Computed values

* GaAl2As3 (P3m1), neutral Ga vacancy, under +1% of biaxial strain in the (0001) plane ({111} on the underlying cubic axes), 54-atom cell, from the pure elements: PET-OMat-S+D3(BJ) (machine-learned potential) formation enthalpy 3.39 eV
* CoNiSi4 (No. 166), Mn-for-Co substitution (Mn_Co), 1 out of 4: SCAN DOS within ~0.4 eV of EF 0.277 states/eV per atom
* HfVTe4 (No. 10): PBE+D3(BJ) calculated Eg 0.00 eV
* TiTaC2 (R-3m), V substituting for Ta, 1 in 7: PBEsol cell length a 3.078 Å, lattice constant c 15.05 Å, average nearest-neighbor distance at the 6-coordinate dopant site 2.149 Å, change in average atomic volume -1.404 %